{"formula": "non-crystalline SiO₂ with 4.1 surface OH groups per square nanometer", "case": "reaction O-H* + Mo(PhEt)2 → O-Mo(PhEt)(PhEt·H)* (Mo(PhEt)2 = bis(ethylbenzene)molybdenum) at a full inhibitor layer of (dimethylamino)trimethylsilane (bound by SiMe3(NMe2) + H* → SiC3H9* + C2H7N; 2.8 per nm²), less one molecule per cell,, supercell area 1.45 nm², p_gas = 10 Pa", "xc": "transition-state theory on optB88-vdW//r²SCAN+rVV10", "remark": "not checked against measurements; a spectator ligand has slipped on or left its metal; from a constrained structure, not a true saddle; one patch of a glass that a learned potential made; the slab has a lower form; with estimated vibrations", "activation energy for reaction out of the adsorbed state from the Arrhenius equation at 250 °C [eV]": 2.44, "log10 of the rate constant from the adsorbed state in s⁻¹ at 250 °C": -10.8, "log10 of the reverse rate constant in s⁻¹ at 250 °C": -1.9, "log10 of the reaction probability at 250 °C": -19.1}